| Crystal | System | Functional | Remark | Nuclear quadrupole coupling constant of ⁴⁵Sc [MHz] |
|---|---|---|---|---|
| α-quartz SiO2 | Sc-on-Si substitution (Sc_Si), charge 0, spin 1/2, about C1 symmetry, nucleus: Sc with 4 O at 1.89 to 2.11 Å, part of the defect, 2.11 Å from the atom with the most spin | DD-PBE0 on HSE06 geometries | not checked against measurements; HSE06, which gave the structure, may spread the hole too far | -46.4 |